| crystal | symmetry | functional | optical absorption per unit volume of a small spherical particle in water between 400 and 700 nm [μm²/μm³] | optical absorption per unit volume of a small spherical particle in water between 700 and 1350 nm [μm²/μm³] |
|---|---|---|---|---|
| ScCoCuSi<sub>2</sub> | #119 | DFT-r2SCAN | 16 | 6.3 |
| ordered Hf<sub>2</sub>Ga<sub>0.5</sub>Al<sub>0.5</sub> | #124 | DFT-r2SCAN | 16 | 7.4 |
| Th<sub>2</sub>Rh<sub>6</sub>B | #225 | DFT-r2SCAN | 11 | 7.5 |
| K<sub>2</sub>InTe<sub>2</sub> | #36 | r2SCAN+rVV10 | 10 | 10 |